DFT results

tetragonal KCu₄S₃ (P4/mmm, tetragonal) (wavelength: 2480, thickness: 10) was studied in r²SCAN, where its ΔR between polarizations at 2480 nm equals 15 points.